When Mg₃NBi (Pm-3m, No. 221) (at a pressure of 5 GPa) is calculated with GGA-PBEsol, the theoretical band gap is 0.78 eV.
When ScAlN₂ (P4/nmm, No. 129) (at a pressure of 1.5 GPa) is calculated with HSE06 hybrid DFT, the theoretical band gap is 1.28 eV.
When Nb₄Cr (R-3m, No. 166) is calculated with HSE06 hybrid DFT, the theoretical band gap is 0.00 eV.
When Rb2Sb2SSe3 (P1) is calculated with GGA-PBEsol, the theoretical band gap is 1.37 eV.
When Sr₃AsP (Pmmn, No. 59) is calculated with GW (G0W0 from r2SCAN), the theoretical band gap is 1.65 eV.
When VFeO₃ (R3, No. 146) is calculated with HSE06 hybrid DFT (remark: doubtful), the theoretical band gap is 1.90 eV.
When beta-YDS (C2/m, No. 12) ((001)-plane biaxial strain: +2%, cell clamped out of plane) is calculated with HSE06 hybrid DFT, the theoretical band gap is 6.32 eV.
We ran HSE06 hybrid DFT on C15 NbCr2 (Fd-3m) (+1.6% uniaxial strain along [001]) and found that its theoretical band gap is 0.00 eV.
We ran HSE06 hybrid DFT on TlPbTeI (R3m, No. 160) and found that its theoretical band gap is 1.53 eV.
When YGa (Cmcm, No. 63) is calculated with DFT-LDA, the theoretical band gap is 0.00 eV.
We ran vdW-DF on Mg2Al2Te4Se (P-3m1) and found that its theoretical band gap is 0.80 eV.
We ran GGA-PBEsol on Mg₂CdZnSe₄ (Cm, No. 8) (-0.8% (001) biaxial strain) and found that its theoretical band gap is 1.51 eV.
We ran HSE12s on Mn₂N (dimanganese nitride) (P6₃/mmc, No. 194) ((0001)-plane biaxial strain: +3.6%, cell clamped out of plane) and found that its theoretical band gap is 0.00 eV.
When Zr₂MoAu (Fm-3m, No. 225) is calculated with WC, the theoretical band gap is 0.00 eV.
When BiSb₃SeTe₅ (Cm, No. 8) is calculated with GW (G0W0 from HSE06), the theoretical band gap is 0.37 eV.
When Hf₂TiSe₃Te₃ (P3m1, No. 156) (uniaxially strained by +4.5% along [11-20]) is calculated with HSE06+D3(BJ), the theoretical band gap is 0.00 eV.
We ran LAK on In₂NP (P3m1, No. 156) ((0001)-plane biaxial strain: +1.5%, cell clamped out of plane) and found that its theoretical band gap is 0.00 eV.
When HIrS2 (P3m1) is calculated with DSH, the theoretical band gap is 2.85 eV.
We ran HISS on Tc₂As₃P₅ (P1, No. 1) (cell parameters taken from Mn₂As₃P₅) and found that its theoretical band gap is 1.25 eV.
When Sn₄O₂F₂IBr (Cmm2, No. 35) is calculated with HSE06 hybrid DFT, the theoretical band gap is 2.32 eV.
When Be2Zn3Se5 (R3m) is calculated with DD-r2SCANH, the theoretical band gap is 3.48 eV.
When La6Cu2SiGeSe14 (P3) (-1.2% uniaxial strain along [1-100]) is calculated with HSE06 hybrid DFT, the theoretical band gap is 2.39 eV.
When Ti₄CoSi (I422, No. 97) is calculated with WC, the theoretical band gap is 0.00 eV.
When Ga₂BP₃ (Imm2, No. 44) is calculated with HISS, the theoretical band gap is 1.85 eV.